First-principles data

According to r2SCAN meta-GGA, ordered Zr2GaSe1.5S2.5 [No. 8] (remark: doubtful: it includes the strain energy of another functional's geometry) has a mixing energy relative to Zr2GaSe4 and Zr2GaS4 in the P2/m structure of 1.565 meV atom⁻¹.